Simulation summary

## ferroelectric orthorhombic zirconia, lithium interstitial defect (Liᵢ)
DD-RSH-CAM results
remark: this charge state isn't settled
distance from the Li atom to its nearest neighbour, O (charge -1): 1.82 Å